First-principles data

PBEsol gives a neutral N vacancy (next to 4 Ge) in HfGe5N8 (R-3m) (28-atom cell) a calculated gap between filled and empty levels of 0.000 eV.
HSE06 gives Zn2Si33C35 (P1) (close pair) (remark: doubtful: the run may have ended in a false, metastable or unconverged electronic or spin state) a calculated gap between filled and empty levels of 0.000 eV.